Computed values

the C-doped Ru (11-21) GB (interstitial site 1) was studied in PET-MAD (a learned potential), where its segregation energy normalized by the number of defects equals -0.276 eV, its grain-boundary energy γ_GB equals 0.47 J m⁻² and its grain boundary expansion equals 0.305 Å.
a (10-11) grain boundary in Ru with O in hole 1, in a 4-fold cell was studied in PET-MAD (a learned potential), where its segregation energy normalized by the number of defects equals -0.699 eV and its grain boundary expansion equals 0.186 Å.
Within PET-MAD (a learned potential), the Cu Σ19(116) GB with S substituting for Cu at the open site is found to have a segregation energy normalized by the number of defects of 0.0509 eV, a grain-boundary energy γ_GB of 0.806 J m⁻² and a grain boundary expansion of 0.599 Å.
the S-doped Ru (11-24) GB (interstitial site 1) was studied in r²SCAN, where its segregation energy normalized by the number of defects equals -2.59 eV, its grain-boundary energy γ_GB equals 0.655 J m⁻², its grain boundary expansion equals 0.595 Å and its RA equals 0.6686 fΩ m².
Within LDA (Quantum ESPRESSO, on a learned potential's structure), a Σ3(111) grain boundary in Cu, second form, with C in hole 1, in a 6-fold cell is found to have a segregation energy normalized by the number of defects of -0.265 eV and a grain-boundary energy γ_GB of -0.0379 J m⁻².
Within PET-MAD (a learned potential), a Σ = 19 (116) boundary in molybdenum with one carbon atom in each of interstices 1 and 2 is found to have a segregation energy normalized by the number of defects of -1.87 eV, a grain-boundary energy γ_GB of -0.0883 J m⁻² and a grain boundary expansion of 0.447 Å.